| compound | space group | method | V/N [Å³/atom] |
|---|---|---|---|
| Sr11Ru4O24 | I41/a | r2SCAN | 14 |
| Ra2InO3Cl | P4/nmm | r2SCAN | 21 |
| Y6Pd2S | P21/c | r2SCAN | 27 |
| Rb3CeDy2S6 | C2/m | r2SCAN+rVV10 | 28 |
| RbCuScTe3 | Cmcm | r2SCAN+rVV10 | 30 |
| FrSc(SeO4)2 | P-3 | r2SCAN | 18 |
| Na2CuMgF6 | P21/c | r2SCAN+U | 11 |
| LiC4PN4F2 | Pbcm | r2SCAN | 16 |